DFT results

MgZn$_2$Te$_3$(11$\bar{2}$0) surface (space group P3m1, no. 156), 8.7-Å-thick slab
functional: HSE06@PBE
calculated band gap: 2.80 eV

Ge2SiC (space group R3m), (11-20) surface, 7.1 Å film
functional: LDA
work function: 4.74 eV